DFT results

Crystal	Space group	Method	Result
Y2NiPt4Ga3	P-4m2	r2SCAN meta-GGA	mean net atomic charge of Y from Bader analysis 1.85 e; mean net atomic charge of Ni from Bader analysis 0.02 e; mean net atomic charge of Pt from Bader analysis -1.26 e; mean net atomic charge of Ga from Bader analysis 0.44 e
Hf4MnPd	P4/mmm	r2SCAN meta-GGA	mean net atomic charge of Hf from Bader analysis 0.66 e; mean net atomic charge of Mn from Bader analysis -0.76 e; mean net atomic charge of Pd from Bader analysis -1.50 e
Y2PtZn	Amm2	r2SCAN meta-GGA	mean net atomic charge of Y from Bader analysis 1.62 e; mean net atomic charge of Pt from Bader analysis -2.15 e; mean net atomic charge of Zn from Bader analysis -1.10 e
Cd2(SO4)(OH)2	P21/c	r2SCAN meta-GGA	mean net atomic charge of Cd from Bader analysis 1.41 e; mean net atomic charge of H from Bader analysis 0.61 e; mean net atomic charge of S from Bader analysis 4.07 e; mean net atomic charge of O from Bader analysis -1.35 e
SnNbMoO6	P42nm	r2SCAN+U	mean net atomic charge of Sn from Bader analysis 2.61 e; mean net atomic charge of Nb from Bader analysis 2.92 e; mean net atomic charge of Mo from Bader analysis 2.04 e; mean net atomic charge of O from Bader analysis -1.26 e
CaY12Co6	Im-3	r2SCAN meta-GGA	mean net atomic charge of Ca from Bader analysis 0.89 e; mean net atomic charge of Y from Bader analysis 0.92 e; mean net atomic charge of Co from Bader analysis -1.92 e
beta-Li3PO4	Pmn21	r2SCAN meta-GGA	mean net atomic charge of Li from Bader analysis 0.90 e; mean net atomic charge of P from Bader analysis 3.87 e; mean net atomic charge of O from Bader analysis -1.64 e
Y2Cu2Si3	Cmcm	r2SCAN meta-GGA	mean net atomic charge of Y from Bader analysis 1.62 e; mean net atomic charge of Cu from Bader analysis -0.31 e; mean net atomic charge of Si from Bader analysis -0.87 e
MgSn(SO4)2	C2/m	r2SCAN meta-GGA	mean net atomic charge of Mg from Bader analysis 1.79 e; mean net atomic charge of Sn from Bader analysis 1.63 e; mean net atomic charge of S from Bader analysis 4.10 e; mean net atomic charge of O from Bader analysis -1.45 e
MgFeRh2	Fm-3m	r2SCAN meta-GGA	mean net atomic charge of Mg from Bader analysis 1.59 e; mean net atomic charge of Fe from Bader analysis 0.59 e; mean net atomic charge of Rh from Bader analysis -1.09 e
Cs2PuBr5Cl	Cm	r2SCAN+U	mean net atomic charge of Cs from Bader analysis 0.88 e; mean net atomic charge of Pu from Bader analysis 2.12 e; mean net atomic charge of Br from Bader analysis -0.64 e; mean net atomic charge of Cl from Bader analysis -0.68 e
YAuSi	P63/mmc	r2SCAN meta-GGA	mean net atomic charge of Y from Bader analysis 1.82 e; mean net atomic charge of Au from Bader analysis -1.63 e; mean net atomic charge of Si from Bader analysis -0.20 e
KTlB2Br8	R-3	r2SCAN+rVV10	mean net atomic charge of K from Bader analysis 0.87 e; mean net atomic charge of Tl from Bader analysis 0.75 e; mean net atomic charge of B from Bader analysis 1.53 e; mean net atomic charge of Br from Bader analysis -0.58 e
Mn5Rh6As	Immm	r2SCAN meta-GGA	mean net atomic charge of Mn from Bader analysis 0.83 e; mean net atomic charge of Rh from Bader analysis -0.70 e; mean net atomic charge of As from Bader analysis 0.03 e
InSnO2	R-3m	r2SCAN meta-GGA	mean net atomic charge of In from Bader analysis 1.93 e; mean net atomic charge of Sn from Bader analysis 0.69 e; mean net atomic charge of O from Bader analysis -1.31 e
YbNi3Ga2	P6/mmm	r2SCAN meta-GGA	mean net atomic charge of Yb from Bader analysis 1.41 e; mean net atomic charge of Ni from Bader analysis -0.49 e; mean net atomic charge of Ga from Bader analysis 0.04 e
Rb3Cu2HgF9	C2	r2SCAN+U	mean net atomic charge of Rb from Bader analysis 0.91 e; mean net atomic charge of Cu from Bader analysis 1.43 e; mean net atomic charge of Hg from Bader analysis 1.31 e; mean net atomic charge of F from Bader analysis -0.77 e
Sr2Si5N8	Pmn21	r2SCAN meta-GGA	mean net atomic charge of Sr from Bader analysis 1.55 e; mean net atomic charge of Si from Bader analysis 3.19 e; mean net atomic charge of N from Bader analysis -2.38 e
La7Nb3W4O30	P-1	r2SCAN meta-GGA	mean net atomic charge of La from Bader analysis 2.25 e; mean net atomic charge of Nb from Bader analysis 2.81 e; mean net atomic charge of W from Bader analysis 3.08 e; mean net atomic charge of O from Bader analysis -1.22 e
Y3Ru2Zn4	C2/m	r2SCAN meta-GGA	mean net atomic charge of Y from Bader analysis 1.61 e; mean net atomic charge of Ru from Bader analysis -1.31 e; mean net atomic charge of Zn from Bader analysis -0.56 e
C15H17F2NO	P-1	r2SCAN+rVV10	mean net atomic charge of C from Bader analysis 0.18 e; mean net atomic charge of H from Bader analysis 0.05 e; mean net atomic charge of O from Bader analysis -1.06 e; mean net atomic charge of N from Bader analysis -1.08 e; mean net atomic charge of F from Bader analysis -0.69 e
Nb4AlB	P4/mcc	r2SCAN meta-GGA	mean net atomic charge of Nb from Bader analysis 0.48 e; mean net atomic charge of Al from Bader analysis -0.46 e; mean net atomic charge of B from Bader analysis -1.48 e
K3MgIr2O9	P63/mmc	r2SCAN meta-GGA	mean net atomic charge of K from Bader analysis 0.87 e; mean net atomic charge of Mg from Bader analysis 1.78 e; mean net atomic charge of Ir from Bader analysis 2.28 e; mean net atomic charge of O from Bader analysis -0.99 e
HfTi3CN3	Pm-3m	r2SCAN meta-GGA	mean net atomic charge of Hf from Bader analysis 2.21 e; mean net atomic charge of Ti from Bader analysis 1.79 e; mean net atomic charge of C from Bader analysis -1.96 e; mean net atomic charge of N from Bader analysis -1.87 e
RbPdF4	C2/c	r2SCAN meta-GGA	mean net atomic charge of Rb from Bader analysis 0.93 e; mean net atomic charge of Pd from Bader analysis 1.62 e; mean net atomic charge of F from Bader analysis -0.64 e
C6H7N3O2	P21/c	r2SCAN+rVV10	mean net atomic charge of C from Bader analysis 0.23 e; mean net atomic charge of H from Bader analysis 0.30 e; mean net atomic charge of O from Bader analysis -0.57 e; mean net atomic charge of N from Bader analysis -0.79 e
ZrIr6Zn5	Cmmm	r2SCAN meta-GGA	mean net atomic charge of Zr from Bader analysis 1.82 e; mean net atomic charge of Ir from Bader analysis -0.78 e; mean net atomic charge of Zn from Bader analysis 0.58 e
HfZr2TiN4	P2/m	r2SCAN meta-GGA	mean net atomic charge of Hf from Bader analysis 2.14 e; mean net atomic charge of Zr from Bader analysis 1.95 e; mean net atomic charge of Ti from Bader analysis 1.78 e; mean net atomic charge of N from Bader analysis -1.96 e
Sr3CdPtO6	R-3c	r2SCAN meta-GGA	mean net atomic charge of Sr from Bader analysis 1.60 e; mean net atomic charge of Cd from Bader analysis 1.18 e; mean net atomic charge of Pt from Bader analysis 1.44 e; mean net atomic charge of O from Bader analysis -1.24 e
Ca3NiPd6Pt2	R-3m	r2SCAN meta-GGA	mean net atomic charge of Ca from Bader analysis 1.40 e; mean net atomic charge of Ni from Bader analysis -0.10 e; mean net atomic charge of Pd from Bader analysis -0.49 e; mean net atomic charge of Pt from Bader analysis -0.57 e
MgHf3Pd12	P4/mmm	r2SCAN meta-GGA	mean net atomic charge of Mg from Bader analysis 1.60 e; mean net atomic charge of Hf from Bader analysis 1.84 e; mean net atomic charge of Pd from Bader analysis -0.59 e
Ag2Zn2Ga3	C2/m	r2SCAN meta-GGA	mean net atomic charge of Ag from Bader analysis -0.27 e; mean net atomic charge of Zn from Bader analysis 0.17 e; mean net atomic charge of Ga from Bader analysis 0.06 e